Computed values

crystal & method & remark & segregation energy from the energetically most favorable site in bulk copper (negative if exothermic) [eV] \\
\hline
C diffusion along the Σ13 (510)[001] symmetric tilt grain boundary in fcc Cu & RPBE & the same calculation in r2SCAN missed its lab check & -0.75 \\